DFT results

Task: estimate the DFT (r2SCAN) result for LiPd$_{6}$Bi in #123.
Answer: closest Pd–Pd contact distance 2.73 Å, closest Li–Pd contact distance 2.79 Å and closest Pd–Bi contact distance 2.80 Å

Task: estimate the r2SCAN+rVV10 result for TlIn4I5 in R-3m.
Answer: closest In–I contact distance 3.44 Å and closest Tl–I contact distance 3.47 Å